Simulation summary

With r2SCAN+rVV10, we obtain for the etch step (*O)Si(CH3)3 + H2O(g) → (*O)Si(CH3)2(OH) + CH4(g) (H2O replacing CH3) on silylated alpha-cristobalite SiO$_2$ (101) surface, 2.4 O-SiMe3 and 2.4 OH per square nanometer (1.63 nm² supercell) (remark: not checked against measurements; includes a rearrangement after desorption) a desorption energy of the gaseous reaction product of -0.06 eV.